Computed values

Formula & System & Functional & Remark & Result \\
\hline
the reaction cod* → cyclo[CCH2CH2CHCHCH2CH2CH]* + H* on Al/Cu-terminated θ-CuAl2(101) & cod: 1,5-cyclooctadiene & optB88-vdW//rev-vdW-DF2 & the same calculation in rev-vdW-DF2 missed its lab check & activation barrier from the adsorbed reactant 1.13 eV; energy of the transition state relative to the gas-phase reactant 0.36 eV \\
m-ZrO₂ & Nb–vacancy complex (Nb(Zr)–Vac(O)), charge state -1, S = 1, O site with 4 Zr neighbors at 2.21 Å on average, approximate C1 symmetry & DD-PBE0 on HSE06 geometries & - & net spin on all the Nb atoms 1.44 electrons; net spin on all the O atoms 0.40 electrons; net spin on all the Zr atoms 0.15 electrons \\
(0001)-oriented α-Al₂O₃ with its surface hydroxylated to 15.3 bridging OH per nm² & C atom (bonded to 3 H and C; one of 5 alike) of intact adsorbed Ta(OEt)5, adsorption density 0.73 nm⁻² & PBEsol ΔSCF on r2SCAN+rVV10 geometries & not checked against measurements & core-level C 1s binding-energy shift (relative to C bonded to 3 H and C in gaseous Ta(OEt)5) -0.89 eV \\
amorphous ZrO₂/amorphous Al₂O₃ heterostructure & Al atom (bonded to 5 O at 1.81 to 2.05 Å; 1.8 Å from the defect's centre; 1.7 Å into the amorphous Al2O3 from the interface) at an O vacancy (charge +1; spin moment 1 μB; 0.1 Å into the amorphous Al2O3 from the interface) in a stack & PBEsol ΔSCF on HSE06 geometries & atoms' shifts narrowly missed their lab check; one small model of the interface; atoms move off their sites; the defect has rebonded away from its first site; the frozen core made Al's shifts 12% off in test molecules & initial-state part of the Al 2p shift (relative to the mean line inside the amorphous Al2O3 without the defect) 0.69 eV; final-state (screening) part of the Al 2p shift (relative to the mean line inside the amorphous Al2O3 without the defect) -0.26 eV \\